Compound; System; Method; Remark; E_seg at the most stable segregation site, relative to a substitutional site in bulk CoSi2 (negative if bound) [eV]
Cl substituting for Si at the Σ3 (112)[1-10] symmetric tilt boundary in fluorite CoSi2; one solute per 1.04 nm² of boundary area; DFT-PBEsol; not checked against measurements; -1.05